{"formula": "Y6Pt7Cu", "sg": "R-3", "case": "(11-20) surface", "xc": "r2SCAN meta-GGA", "vacuum work function [eV]": 3.5}
{"formula": "monoclinic Ga₆La(021) surface", "sg": "C2/m, monoclinic", "xc": "r2SCAN meta-GGA", "vacuum work function [eV]": 4.0}
{"formula": "hcp Co", "sg": "P63/mmc", "case": "(10-11) surface", "xc": "r2SCAN meta-GGA", "vacuum work function [eV]": 4.8, "experiment": "Co (hcp, P63/mmc): work function 5 eV"}
{"formula": "monoclinic Cu₂Pr₄Te₃(113) surface", "sg": "C2/m, monoclinic", "xc": "r2SCAN meta-GGA", "vacuum work function [eV]": 2.9}
{"formula": "orthorhombic CoFe₂Re₂WP₃(101) surface", "sg": "Pnma, orthorhombic", "xc": "r2SCAN meta-GGA", "vacuum work function [eV]": 4.7}
{"formula": "tetragonal Al₁₃Ti₄Zr₃(115) surface", "sg": "P4/mmm, tetragonal", "xc": "r2SCAN meta-GGA", "vacuum work function [eV]": 4.4}
{"formula": "NiAs-type titanium arsenide(202̄1) surface", "sg": "P6₃/mmc, hexagonal", "xc": "r2SCAN meta-GGA", "vacuum work function [eV]": 3.9}
{"formula": "monoclinic Cr₂Th₂C₃(001) surface", "sg": "C2/m, monoclinic", "case": "nonmagnetic calculation", "xc": "DFT (PBEsol)", "vacuum work function [eV]": 2.4}
{"formula": "tetragonal In₈NiMg₂(112) surface", "sg": "P4/mmm, tetragonal", "case": "nonmagnetic calculation", "xc": "r2SCAN meta-GGA", "vacuum work function [eV]": 4.0}
{"formula": "cubic MoW₂Sc(310) surface", "sg": "F4̄3m, cubic", "xc": "r2SCAN meta-GGA", "vacuum work function [eV]": 3.6}
{"formula": "monoclinic Ta₂Ca₂C₃(311̄) surface", "sg": "C2/m, monoclinic", "xc": "r2SCAN meta-GGA", "vacuum work function [eV]": 2.8}
{"formula": "tetragonal AlCuMgLi(116) surface", "sg": "I4̄m2, tetragonal", "xc": "r2SCAN meta-GGA", "vacuum work function [eV]": 3.6}
{"formula": "tetragonal Rh₂CoTi(111) surface", "sg": "P4/mmm, tetragonal", "xc": "r2SCAN meta-GGA", "vacuum work function [eV]": 4.8}
{"formula": "tetragonal Al₁₄V(100) surface", "sg": "P4₂/mnm, tetragonal", "xc": "r2SCAN meta-GGA", "vacuum work function [eV]": 4.0}
{"formula": "orthorhombic SnNiLi(101) surface", "sg": "Pnma, orthorhombic", "case": "nonmagnetic calculation", "xc": "r2SCAN meta-GGA", "vacuum work function [eV]": 3.3}
{"formula": "TiRhSi", "sg": "Pnma", "case": "(210) surface", "xc": "r2SCAN meta-GGA", "vacuum work function [eV]": 4.6}
{"formula": "monoclinic Os₅Ti₄Ge(101) surface", "sg": "C2/m, monoclinic", "xc": "r2SCAN meta-GGA", "vacuum work function [eV]": 4.7}
{"formula": "hexagonal copper(II) selenide(101̄0) surface", "sg": "P6₃mc, hexagonal", "xc": "r2SCAN meta-GGA", "vacuum work function [eV]": 5.5}
{"formula": "HfCu3", "sg": "P63/mmc", "case": "(20-21) surface", "xc": "r2SCAN meta-GGA", "vacuum work function [eV]": 4.1}
{"formula": "orthorhombic In₄IrBa(001) surface", "sg": "Pmma, orthorhombic", "xc": "r2SCAN meta-GGA", "vacuum work function [eV]": 2.7}
{"formula": "LaNiSi2", "sg": "Cmcm", "case": "(150) surface, no spin", "xc": "r2SCAN meta-GGA", "vacuum work function [eV]": 3.7}
{"formula": "W2N3", "sg": "P63/mcm", "case": "(0001) surface", "xc": "r2SCAN meta-GGA", "vacuum work function [eV]": 4.8}
{"formula": "hexagonal SnTaZr₂YC₃(101̄0) surface", "sg": "P6₃mc, hexagonal", "xc": "r2SCAN meta-GGA", "vacuum work function [eV]": 3.3}
{"formula": "tetragonal SnPt₃(211) surface", "sg": "I4/mmm, tetragonal", "xc": "r2SCAN meta-GGA", "vacuum work function [eV]": 4.8}